When a neutral copper-site vacancy (site 4 of 4) in Cu5NiPt2 [Pmmm] (calculated in a cell of 32 atoms) is calculated with r2SCAN, the mean outward shift of the defect site's first shell of neighbours is -0.023 Å and the largest shift of a host atom is 0.030 Å.
We ran r2SCAN on a neutral Ga-on-In antisite in InGa3N4 [I-42m] (32-atom cell) and found that its mean outward shift of the defect site's first shell of neighbours is -0.145 Å and its largest shift of a host atom is 0.147 Å.
We ran r2SCAN on a neutral arsenic-site vacancy in AsCs3 [P63cm] (calculated in a cell of 24 atoms) and found that its mean outward shift of the defect site's first shell of neighbours is 0.130 Å and its largest shift of a host atom is 0.357 Å.
We ran r2SCAN on a neutral manganese-on-vanadium antisite defect in MnSi2VY [I-4m2] (calculated in a cell of 25 atoms) (remark: doubtful) and found that its mean outward shift of the defect site's first shell of neighbours is 0.003 Å and its largest shift of a host atom is 0.053 Å.
We ran r2SCAN on a neutral fluorine-site vacancy in Ba2F2Fe2OSe2 [I4/mmm] (calculated in a cell of 36 atoms) and found that its mean outward shift of the defect site's first shell of neighbours is -0.010 Å and its largest shift of a host atom is 0.222 Å.
We ran r2SCAN on a neutral W vacancy (site 3 of 3) in TaW5Mo2 [Pbam] (32-atom cell) and found that its mean outward shift of the defect site's first shell of neighbours is -0.032 Å and its largest shift of a host atom is 0.059 Å.
We ran PBEsol on a neutral cobalt-site vacancy (next to 5 Ag, 2 Co and 5 Cu) in Ag3Co2Cu2 [Cm] (calculated in a cell of 35 atoms) and found that its mean outward shift of the defect site's first shell of neighbours is -0.003 Å and its largest shift of a host atom is 0.211 Å.
We ran r2SCAN on a neutral nitrogen-site vacancy (site 5 of 6) in Hf7N6Zr [Pm] (calculated in a cell of 28 atoms) and found that its mean outward shift of the defect site's first shell of neighbours is 0.022 Å and its largest shift of a host atom is 0.117 Å.
We ran r2SCAN on a neutral fluorine-site vacancy (site 2 of 3) in F5VZn [C2/c] (calculated in a cell of 28 atoms) and found that its mean outward shift of the defect site's first shell of neighbours is 0.250 Å and its largest shift of a host atom is 0.543 Å.
We ran r2SCAN on a neutral Hf vacancy (6-fold site) in ScHf5Si4 [P4/m] (40-atom cell) and found that its mean outward shift of the defect site's first shell of neighbours is -0.002 Å and its largest shift of a host atom is 0.056 Å.
We ran r2SCAN on a neutral Ni vacancy (site 3 of 5) in Co3Ni5 [Pmm2] (32-atom cell) and found that its mean outward shift of the defect site's first shell of neighbours is -0.027 Å and its largest shift of a host atom is 0.056 Å.
When a neutral silver-site vacancy in AgCu2Pd3 [P4/mmm] (calculated in a cell of 24 atoms) is calculated with r2SCAN, the mean outward shift of the defect site's first shell of neighbours is -0.036 Å and the largest shift of a host atom is 0.054 Å.